Simulation summary

According to LAK on r2SCAN geometries, a Ga atom (bonded to 4 O at 1.81 to 1.86 Å) in amorphous InGaZnO4 of low density (4.75 g/cm³) (defect-free, quenched sample 5) (remark: such values missed their lab check; a learned potential made the glass) has a C_Q (e²qQ/h) of ⁷¹Ga of 14.6 MHz.

According to r2SCAN meta-GGA, a Ga atom (bonded to 4 O at 1.79 to 1.88 Å) in am-Ga2O3 (defect-free, quenched sample 1) (remark: such values missed their lab check; a learned potential made the glass) has a C_Q (e²qQ/h) of ⁷¹Ga of -13.5 MHz and an EFG asymmetry parameter η of 0.58.